NaBrO₄·H₂O (C2/c); r²SCAN; modulus of rigidity: 8.4 GPa; Young's modulus E: 21.7 GPa; negative ratio of transverse to axial strain: 0.29; crystallographic density Dx: 2.63 g/cm3; bulk modulus of elasticity: 16.6 GPa; A^U: 0.33
PdCu₃Ga₃ (P6₃/m); r²SCAN; density of states at the Fermi level: 0.23 per eV per atom
post-aragonite BaCO₃; r²SCAN shifted to the HSE06 gap; refractive index na at 589 nm: 1.65; refractive index along the b axis at 589 nm: 1.83; refractive index for 589 nm light polarised parallel to the c-axis: 1.80; vs experimental value: BaCO3 (aragonite type, Pnma): refractive index = 1.62 (average over the principal directions); BaCO3 (witherite, Pnma): refractive index = 1.6 (powder, pigment, direction-averaged)
Er₂Ni₂Sn (P4/mbm); r²SCAN; EFG tensor eigenvalue Vzz for Ni: 8.02 ×10²¹ V/m²; EFG asymmetry parameter η at the Ni site: 0.31; magnitude of e²qQ/h at the Ni site: 31.4 MHz; position of the highest-frequency peak in the nickel NQR spectrum: 16.0 MHz; EFG tensor eigenvalue Vzz for Sn: 10.4 ×10²¹ V/m²; EFG asymmetry parameter η at the Sn site: 0.00
LaSnSi (Cmcm); r²SCAN; interband ε2 at 0.5 eV: 27; interband ε2 at 0.75 eV: 27; interband ε2 at 1 eV: 28; interband ε2 at 1.25 eV: 26; interband ε2 at 1.5 eV: 23; interband ε2 at 2 eV: 17
V₃MoGa₂C₂ (P3m1); r²SCAN; interband ε2 at 3 eV: 18; interband ε2 at 5 eV: 14
RuIr (Pmma); r²SCAN; reflectance at 450 nm: 72 %; reflectance at 550 nm: 68 %; reflectance at 633 nm: 63 %; reflectance at 650 nm: 63 %
ZrTiAl2 (P4/mmm); r²SCAN; Al–Al nearest-neighbor distance: 2.91 Å; dNN(Zr–Ti): 2.91 Å
RbKCdH₄ (Cmcm); r²SCAN; electron effective mass along the c axis: 0.42 m₀; effective mass of electrons along the crystallographic b axis: 0.49 m₀; effective mass of electrons along the crystallographic a axis: 1.1 m₀
Rb(NH₃)₂F (C2/c); HSE; calculated Eg (direct): 6.13 eV; calculated band gap in the presence of spin-orbit coupling: 6.13 eV
Sr₃GaSb₃ (P2₁/c); r²SCAN+rVV10; second-order elastic constant C11: 65.9 GPa; second-order elastic constant C12: 26.1 GPa; second-order elastic constant C13: 24.3 GPa; second-order elastic constant C22: 69.5 GPa; second-order elastic constant C23: 22.7 GPa; second-order elastic constant C33: 72.0 GPa
Bi₃Te₂Se₂ (C2/m); r²SCAN+rVV10; V/N: 33 Å^3/atom